Calculated properties

| Compound | Space group | System | Method | Result |
|---|---|---|---|---|
| PtKRbTe$_{2}$ | Imm2, No. 44 | - | DFT-PBEsol | elastic Debye temperature 137.4 K |
| GaIr$_{2}$Ca$_{2}$ | Immm, No. 71 | - | hybrid DFT (HSE06) | calculated band gap 0.0 eV |
| Sn$_{4}$AuSb$_{2}$ (110) surface | C2/m, No. 12 | 7.9 Å thin film | DFT-PBEsol | density of states within about 0.2 eV of the Fermi level 0.334 states/eV per atom |
| SnGe$_{11}$ | Pm, No. 6 | - | DFT (r2SCAN) | lattice constant a 7.051 Å; lattice constant b 4.069 Å; lattice constant c 9.967 Å |